Q: What does PET-OMAD-S+D3(BJ) (machine-learned potential) give for LiYSSe (#160) (remark: without LO-TO splitting)?
A: The highest optical phonon frequency at Γ is 309 1/cm.